Q: What does PET-MAD-S 1.6+D3(BJ) (machine-learned potential) give for Cs2H2FI3 (Fmm2)?
A: The enthalpy of formation is -1.42 eV atom⁻¹.

Q: What does PBEsol give for ordered In0.2Al0.8P0.4As0.6 (R3m)?
A: The enthalpy of formation is -0.41 eV atom⁻¹.

Task: estimate the HSE06 result for LaAuCu2 (R3m).
Answer: enthalpy of formation -0.37 eV atom⁻¹

Task: estimate the PBEsol result for ScInSe3 (P21/m).
Answer: enthalpy of formation -1.09 eV atom⁻¹

Q: What does LDA give for Al2NP (Pmn21)?
A: The enthalpy of formation is -0.90 eV atom⁻¹.

Task: estimate the PBEsol result for Ga3B4P7 (R3m).
Answer: enthalpy of formation -0.18 eV atom⁻¹

Q: What does BLYP give for Ag2ZnSiO4 (I-42m)?
A: The enthalpy of formation is -1.52 eV atom⁻¹.

Q: What does SevenNet-l3i5 (machine-learned potential) give for HfSnO4 (C2/m) (remark: doubtful: it includes the strain energy of another functional's geometry)?
A: The enthalpy of formation is -2.33 eV atom⁻¹.

Q: What does HSE06 give for Zn3CdGa2P2N8 (P1)?
A: The enthalpy of formation is -0.41 eV atom⁻¹.

Task: estimate the vdW-DF result for Mg3ZnO4 (I4/mmm).
Answer: enthalpy of formation -2.60 eV atom⁻¹

Q: What does MACE-MPA-0 (machine-learned potential) give for ZnV2N4 (Fd-3m)?
A: The enthalpy of formation is -0.50 eV atom⁻¹.

Task: estimate the vdW-DF2 result for Ca2Ir3Si (R-3m).
Answer: enthalpy of formation -0.77 eV atom⁻¹

Task: estimate the PBEsol result for barium difluoride (BaF2) (P-62m).
Answer: enthalpy of formation -3.87 eV atom⁻¹
Experimentally, BaF2 (Fm-3m) has a formation enthalpy of -1207.1 kJ/mol (298 K).

Task: estimate the OFR2 result for ScTiPtGa (P4mm).
Answer: enthalpy of formation -0.76 eV atom⁻¹

Task: estimate the LDA result for RbBrF2 (P63/mmc) (remark: doubtful: it includes the strain energy of another functional's geometry).
Answer: enthalpy of formation -2.01 eV atom⁻¹

Q: What does AM05 give for ordered Ga0.8Al0.2P0.6As0.4 (Imm2)?
A: The enthalpy of formation is -0.40 eV atom⁻¹.

Q: What does HSE06 give for LaIr2SiAs (I4mm) (remark: doubtful: it includes the strain energy of another functional's geometry)?
A: The enthalpy of formation is -1.06 eV atom⁻¹.

Task: estimate the SCAN result for SrAuSb (P-6m2) (remark: doubtful: it includes the strain energy of another functional's geometry).
Answer: enthalpy of formation -1.08 eV atom⁻¹

Task: estimate the r2SCAN result for Rb2Cu2HfS4 (C222).
Answer: enthalpy of formation -1.26 eV atom⁻¹

Q: What does HSE06 give for AgIn2SbS2 (I-4m2) (remark: doubtful: it includes the strain energy of another functional's geometry)?
A: The enthalpy of formation is -0.36 eV atom⁻¹.

Task: estimate the PBEsol result for Pt3Se4Te2 (P-3m1) (remark: doubtful: it includes the strain energy of another functional's geometry).
Answer: enthalpy of formation -0.34 eV atom⁻¹

Q: What does MACE-MPA-0 (machine-learned potential) give for ordered Sn0.8Ge0.2S (R-3m)?
A: The enthalpy of formation is -0.35 eV atom⁻¹.

Task: estimate the optB86b-vdW result for IrRhCuGa (F-43m).
Answer: enthalpy of formation -0.25 eV atom⁻¹

Q: What does r2SCAN+rVV10 give for Hf8Co2MgAg (I4/mmm)?
A: The enthalpy of formation is -0.14 eV atom⁻¹.

Task: estimate the PBEsol result for TaVCN (P-3m1).
Answer: enthalpy of formation -0.68 eV atom⁻¹

Task: estimate the r2SCAN result for Cs2Sn2Br5I (Amm2).
Answer: enthalpy of formation -1.42 eV atom⁻¹

Task: estimate the r2SCAN result for Hf3Ni (P4/mmm).
Answer: enthalpy of formation -0.18 eV atom⁻¹

Q: What does HSE06 give for NbW (Pmm2) (remark: doubtful: it includes the strain energy of another functional's geometry)?
A: The enthalpy of formation is 0.12 eV atom⁻¹.

Q: What does PBEsol give for BaCaBiPO6 (R3)?
A: The enthalpy of formation is -2.20 eV atom⁻¹.

Task: estimate the HSE06 result for HfNb (P21/m).
Answer: enthalpy of formation 0.11 eV atom⁻¹

Task: estimate the LDA result for ordered KAlSe1.5S0.5 (P1) (remark: doubtful: it includes the strain energy of another functional's geometry).
Answer: enthalpy of formation -1.13 eV atom⁻¹

Q: What does RPA@r2SCAN give for LiScNiGe (F-43m) (remark: doubtful: it includes the strain energy of another functional's geometry)?
A: The enthalpy of formation is -0.63 eV atom⁻¹.